Computed values

When Mn20Si12C in P2/m is calculated with r²SCAN, the field gradient Vzz (C) is -0.48 ×10²¹ V/m² and the field gradient's asymmetry (C) is 0.35.